Simulation summary

1. tetragonal C1 Co1 Cu1 Y2 (space group #123), keeping the Y2CoPdC lattice: DFT-PBEsol density of states within about 0.2 eV of the Fermi level 0.395 states/eV per atom, largest spin moment on one atom 0.000 μB, Drude plasma energy (mean over directions) 4.021 eV, Drude plasma energy (in the basal plane) 3.542 eV, Drude plasma energy (along c) 4.838 eV, resistivity times mean free path, ρλ (mean over directions) 15.44 10⁻¹⁶ Ω m²
2. tetragonal Hf3 Mn2 Pd1 (space group #123): r²SCAN-L density of states within about 0.2 eV of the Fermi level 0.477 states/eV per atom
3. TaW2Ti (space group C2/m): HISS density of states within about 0.2 eV of the Fermi level 0.696 states/eV per atom, mean Fermi velocity 5.584 10⁵ m/s
4. orthorhombic ordered Ta0.75Nb0.25N (space group #25): hybrid DFT (HSE06) density of states within about 0.2 eV of the Fermi level 0.025 states/eV per atom